Task: estimate the DFT (r2SCAN) result for Mg3Ni2PtIn3 (P-62m).
Answer: indium 5p occupation number per atom 2.7 and normalized first moment of the occupied In 5p projected density of states about E_F -3.26 eV

Task: estimate the DFT (r2SCAN) result for SnIn2MgBa (Imm2, #44).
Answer: barium 5p occupation number per atom 6.0, normalized first moment of the occupied Ba 5p projected density of states about E_F -14.39 eV, indium 5s occupation number per atom 1.2, normalized first moment of the occupied In 5s projected density of states about E_F -6.09 eV, indium 5p occupation number per atom 2.6 and normalized first moment of the occupied In 5p projected density of states about E_F -2.88 eV